MS2 run on niobium selenide NbSe2, freestanding sheet finished: E_vac − E_F = 5.67 eV
PBE run on CCaNi3 (space group Pm-3m) finished: elastic constant C12 = 104.5 GPa, elastic constant C44 = 14.94 GPa, ν_VRH = 0.411, aggregate compressional wave velocity V_P = 5.448 km/s, transverse acoustic velocity v_T in polycrystalline form = 2.115 km/s, θ_D from the mean sound velocity = 308.6 K
LDA run on cadmium aluminum tin oxide CdAl2SnO6 (space group P-3m1), ε_biax = -0.75% in the (0001) plane finished: volume per atom = 11.1 Å³ per atom
LDA run on Mg2Pb3S4Se (space group Imm2) finished: E_form = -0.90 eV atom⁻¹